Q: What does BEEF-vdW on rev-vdW-DF2 geometries give for an ordered monolayer of the carboxylic acid C7H6O2 (R-COOH → RCOO* + ½ H2, R = phenyl) on pristine W(110) (3.54 molecules per nm², 1 per cell) (remark: not checked against measurements)?
A: The work function of the uncoated surface is 5.06 eV.

Task: estimate the B2GP-PLYP-D3(BJ)//ωB97X-D3(BJ) result for the gas-phase dissociative electron attachment e⁻ + MoO(OMe) → MoO + OCH3⁻ (remark: not checked against measurements).
Answer: thermochemical threshold energy at 0 K 3.15 eV

Task: estimate the PBE0-D3(BJ)/SMD//B3LYP-D4 result for the aqueous cleavage of the Si-Si bond of SiH2(OH)-SiF3 (a cluster model of silicon) by water (3 further explicit waters, in pure water, associative path) (remark: this method missed its lab check; in ωB97M-V/SMD it lies below a neighboring minimum, so is no barrier from that side; the vibrations don't confirm a saddle).
Answer: Gibbs energy of the first transition state relative to the separated reactants (Si-O forms, 25 °C) 26.0 kJ/mol

Q: What does ωB97M-V//ωB97X-D3(BJ) give for the gas-phase dissociative electron attachment e⁻ + HfCp2F2 → HfCp2F⁻ + F (remark: not checked against measurements)?
A: The thermochemical threshold energy at 0 K is 6.16 eV.

Task: estimate the PBEsol on HSE06 geometries result for an iron-for-titanium substitution in anatase titanium(IV) oxide (charge 0, spin 2, about D2d symmetry).
Answer: net spin on all the Fe atoms 3.14 electrons, net spin on all the O atoms 0.69 electrons and net spin on all the Ti atoms 0.17 electrons

Task: estimate the DFT-HSE06 result for tantalum rhodium silicide (TaRhSi) (Pnma) (r2SCAN structure, axes b < a < c).
Answer: ballistic conductance per area (across the (111) plane) 0.141 ×10¹⁵ S/m²

Task: estimate the scalar-relativistic r²SCAN result for an isolated pair of neutral Na and W atoms (lowest electronic state found, the interaction energy over the bare nuclei's repulsion) (remark: not checked against measurements; lacks spin-orbit coupling, which matters here).
Answer: screening function (2.6 Å apart) -0.000143

Q: What does optB88-vdW//rev-vdW-DF2 give for the dissociation of cyclo[C(CH2)CHCHCHCH]* into cyclo[C(CH)CHCHCHCH]* and H* on the Si-terminated PtSi(011) surface (axes b < a < c) (remark: not checked against measurements)?
A: The reaction energy (each species adsorbed separately) is 0.57 eV.

Task: estimate the r²SCAN+rVV10 result for Be/Ge co-substituted wurtzite GaN with cation-site fractions of 8.33% Be and 8.33% Ge (stress-free, one quasi-random Ga40Be4Ge4N48 cell, single domain) (remark: not checked against measurements).
Answer: elastic constant C11 368 GPa, elastic constant C12 133 GPa, elastic constant C13 95 GPa, elastic constant C33 399 GPa and elastic constant C44 99 GPa

Task: estimate the RPBE result for vanadium aluminium carbide MAX phase (P6_3/mmc) (remark: not checked against measurements).
Answer: electron-phonon coupling constant λ 0.277, transport electron-phonon coupling constant λ_tr (along a) 0.303, transport electron-phonon coupling constant λ_tr (along c) 0.277 and logarithmic average phonon energy ω_log 33.2 meV

Q: What does DLPNO-CCSD(T)/CBS//B3LYP-D4 plus ωB97M-V/SMD solvation give for the aqueous cleavage of the Si-C bond of SiF3-CH2SiH3 (a cluster model of SiC or SiCO) by acid hydrolysis with H3O⁺ (3 further explicit waters, etchant at 1 mol/L, associative path) (remark: this method missed its lab check; probably too high, as the hydronium must stay beside the bond)?
A: The Gibbs energy barrier at 25 °C (largest rise from the reactants or any minimum reached first) is 196.1 kJ/mol and the log10 of the Eyring rate per bond in s⁻¹ (25 °C, 1 mol/L of etchant) is -21.6.

Q: What does RPBE on rescaled PBEsol geometries give for an elemental ruthenium(10-12) slab (P6_3/mmc) (unreconstructed, terrace ending in a close pair of planes, vicinal to (10-11), lowest-energy edge termination in PBEsol, whose least coordinated atom is Ru with 7 neighbours) (remark: not checked against measurements)?
A: The work function is 4.41 eV.
Experimentally, Ru (hcp, P63/mmc) has a work function of 4.52 eV (photoelectric).

Q: What does PBE0-D3(BJ)//ωB97X-D3(BJ) give for the gas-phase dissociative ionization e⁻ + AlFBr2 → AlFBr + Br⁺ + 2 e⁻ (remark: not checked against measurements)?
A: The thermochemical threshold energy at 0 K is 15.88 eV.

Task: estimate the optB88-vdW//r²SCAN+rVV10 result for the reaction Mo(CO)6 → Mo(CO)5* + CO at a full inhibitor layer of butylphosphonic acid (bound by BuPO3H2 + OH* → PC4H10O3* + H2O; 5.4 per nm²), less one molecule per cell, on amorphous Al2O3 film surface with an areal OH density of 7.2/nm² (1.11 nm² cell) (remark: not checked against measurements; from a constrained structure, not a true saddle; one patch of a glass that a learned potential made; the reference layer relaxed to a lower form; the slab has a lower form).
Answer: transition-state energy (relative to the separated reactants) 4.41 eV and activation barrier (from the adsorbed state) 5.24 eV

Q: What does DFT-r2SCAN give for an O atom (bonded to 2 In, 1 Ga and 1 Zn; 3.98 Å from the defect) at interstitial H (charge -1; as H on metal; nearest metals In at 1.8 Å, In at 1.8 Å, Ga at 2.7 Å, Ga at 3.1 Å and In at 3.2 Å) in non-crystalline InGaZnO4 (remark: such values missed their lab check; a learned potential made the glass; usually not the lowest form at this charge)?
A: The quadrupole coupling C_Q of ¹⁷O is 2.45 MHz and the field-gradient asymmetry η is 0.58.

Q: What does r²SCAN+rVV10//rev-vdW-DF2 give for solid Si3O2Cl8 (SMILES Cl[Si](Cl)(Cl)O[Si](Cl)(Cl)O[Si](Cl)(Cl)Cl) (molecular crystal, space group Pnma, 4 formula units per primitive cell) (remark: the same calculation in rev-vdW-DF2 missed its lab check on differences between like compounds)?
A: The static sublimation energy (no vibrations) is 92.7 kJ/mol and the sublimation enthalpy at 298 K is 87.8 kJ/mol.

Task: estimate the r²SCAN+rVV10 result for the reaction Si-C + NH3 → Si-NH2 + H-C of one molecule with one Si-C bond in amorphous SiCN:H with a hydrogen content of 39 at.% (simulation cell Si36N22C28H54) (at one 1.85 Å bond picked as typical, with the attacked Si bonded to 1 N and 3 C, and the leaving C to 1 H and 3 Si at angles of 104°, 111° and 116° to the bond, before the molecule comes) (remark: the glass is a bond-switching model).
Answer: Bader charge of the attacked Si 2.87 e and Bader charge of the leaving C -2.12 e

Task: estimate the r²SCAN ΔSCF on r²SCAN+rVV10 geometries result for a surface Ga atom (bonded to 4 N; 1.9 Å below the surface's top heavy atom; one of 12 alike) of NH2/NH3-terminated GaN(0001) (3:1, one adsorbate on each top Ga atom) (remark: its lab check passed, but had no case like this; the slab has an unscreened polarization field; the slab's own field lowers the top's lines by roughly 0.2 eV against the substrate's).
Answer: core-level Ga 2p3/2 binding-energy shift (relative to the substrate's own line) -0.08 eV and initial-state part of the Ga 2p3/2 shift (relative to the substrate's own line) -0.25 eV

Q: What does rev-vdW-DF2 give for adsorbed SiH4 on tetragonal MoSi2(112) (Si termination, 12.1 O/nm² preadsorbed) (1.24 nm² cell) (remark: the surface itself rearranges; the layer has a lower arrangement that the search missed; may include a further rebuilding of the surface)?
A: The shortest bond from adsorbate H to surface Si is 1.85 Å and the longest Si-H bond length within the adsorbate is 1.54 Å.

Task: estimate the r²SCAN+rVV10 result for Hf(OMe)4 adsorbed on TiN(111), with a full layer of NH in the places of the next N (coverage 1.08 per nm², intact) (remark: not checked against measurements; an idealized termination; counts from the monomer, though the vapour can be largely dimers).
Answer: adsorption energy (negative if bound) -1.13 eV

Task: estimate the PBEsol ΔSCF on r²SCAN+rVV10 geometries result for an S atom (bonded to 2 C, and to Mo of the surface) of intact adsorbed thiophene on Mo(110), with half a layer of O in threefold hollows (2×1) (coverage 0.89 per nm²) (remark: its lab check passed, but had no case like this).
Answer: core-level S 2p3/2 binding energy (from the Fermi level, calibrated to one measured line) 163.96 eV

Q: What does r²SCAN+rVV10 give for one H2O molecule in borophosphosilicate glass (Si28B6P4O75, B:P:Si = 3:2:14) (at one cell's lowest site, centred 1.93 Å from the nearest atom of the undisturbed glass, closest contact H to O 1.44 Å, at rest) (remark: the glass is a bond-switching model)?
A: The Bader charge of the molecule is -0.05 e, the longest bond length in the molecule is 1.020 Å, the largest displacement of an atom of the glass is 0.37 Å and the strain energy of the glass is 1.73 eV.

Q: What does LAK ΔSCF on r²SCAN geometries give for an O atom (bonded to 3 Hf at 2.09 to 2.33 Å and 1 Ta at 2.10 Å; 2.0 Å into the amorphous HfO2 from the electrode's outer plane) in a stack of TaN(001)/a-HfO2/TaN(001) (+4.8 O/nm²) (remark: atoms' shifts narrowly missed their lab check; one small model of the interface; the stack has a lower, rebuilt form; the shift's zero is unsure by a few tenths of an eV)?
A: The core-level O 1s binding-energy shift (relative to the mean line 3 to 5.5 Å from the metal in the amorphous HfO2) is 0.00 eV.

Q: What does LAK on r²SCAN geometries give for a Ga atom (bonded to 4 O at 1.85 to 1.97 Å) in amorphous Ga-Zn-O with Ga:Zn = 5:1 (defect-free, quenched sample 1) (remark: such values missed their lab check; a learned potential made the glass; the sign means little, as η is near 1)?
A: The quadrupole coupling C_Q of ⁷¹Ga is -16.6 MHz.

Q: What does r²SCAN ΔSCF on r²SCAN+rVV10 geometries give for a surface Co atom (bonded to 9 Co, and to O of the adsorbate; 0.1 Å above the adsorbate-free surface's top heavy atom; one of 2 alike) beside intact adsorbed MeCHO on pristine Co(0001) (coverage 1.19 per nm²) (remark: about the mean of a spin-split line)?
A: The core-level Co 2p3/2 binding-energy shift (relative to the substrate's own line) is -0.10 eV, the initial-state part of the Co 2p3/2 shift (relative to the substrate's own line) is -0.11 eV and the final-state (screening) part of the Co 2p3/2 shift (relative to the substrate's own line) is 0.01 eV.

Task: estimate the DFT-r2SCAN result for yttrium palladium silicide (YPd2Si2) (I4/mmm) (remark: not checked against measurements).
Answer: squared Drude plasma energy (along a) 22.3 eV² and squared Drude plasma energy (along c) 48.2 eV²

Q: What does B2GP-PLYP-D3(BJ)//ωB97X-D3(BJ) give for O atom loss from gaseous WOCl2 to form WCl2 (remark: not checked against measurements; a ground state's spin is unsure)?
A: The bond dissociation energy at 0 K is 7.90 eV.

Task: estimate the harmonic transition-state theory on RPBE//rev-vdW-DF2 result for the reaction Al(CH3CH(CH2)CH3)2(Me-amd)* → Al(CH3CH(CH2)CH3)2* + Me-amd* on Al-terminated RuAl(100) (Me-amd: N,N'-dimethylacetamidinate) (remark: no saddle was found on the path; the reactant is unbound in this method, so this means little).
Answer: log10 of the forward rate constant in s⁻¹ (200 °C) 13.0, log10 of the forward rate constant in s⁻¹ (300 °C) 13.1 and log10 of the forward rate constant in s⁻¹ (400 °C) 13.1

Q: What does ωB97M(2)//PBE0-D3(BJ) give for the gas-phase reaction [SnF2]2 → 2 SnF2?
A: The dissociation enthalpy at 298 K is 155.1 kJ/mol.

Q: What does r²SCAN with half a core hole give for an O atom (of a hydroxyl; neighbours In at 2.10 Å (which has 4 O), In at 2.13 Å (5 O); H at 0.983 Å; 0.98 Å from the defect) at interstitial H (charge +1; as a hydroxyl; nearest metals In at 2.7 Å, In at 2.8 Å, In at 3.1 Å, In at 3.2 Å and In at 3.2 Å) in non-crystalline In2O3 (1 eV broadening, energy scale calibrated to ZnO's measured peak) (remark: such values missed their lab check; a learned potential made the glass; includes a lasting rearrangement of the glass)?
A: The onset of the O K-edge absorption (where the cross-section reaches 0.25 Mb) is 532.90 eV, the centroid of the O K-edge absorption (over 528 to 548 eV) is 539.81 eV, the peak energy of the O K-edge absorption (1st of 2 peaks) is 534.2 eV and the peak energy of the O K-edge absorption (2nd of 2 peaks) is 539.0 eV.

Q: What does r²SCAN+rVV10 give for ZrO2:Ti (Pca2₁, Ti on 6.25% of cation sites) ((001) film at +3% biaxial strain, one quasi-random Zr30Ti2O64 cell, uniform polarization reversal with the polar and spacer layers swapping roles) (remark: not checked against measurements; the path passes a structure below both polar states)?
A: The switching barrier is 0.3 meV per formula unit.

Q: What does HSE06-D3(BJ)//r²SCAN+rVV10 give for the etch step (*Ge)(*Si)(*SiCl)GeCl + HCl(g) → (*Ge)(*Si)GeCl2 + *SiHCl (HCl breaking the Ge-Si dimer bond) on Si0.5Ge0.5(100)-(2×1), with one Cl on each dimer atom (at the Ge that starts bonded to Cl at 2.16, Si at 2.41, Si at 2.47 and Ge at 2.44 Å, whose 2.47 Å bond breaks, 1.22 nm² cell) (remark: not checked against measurements; one random arrangement of the alloy)?
A: The adsorption energy before reaction (negative if bound) is -0.18 eV and the reaction energy (from the separated reactants to the product) is 0.10 eV.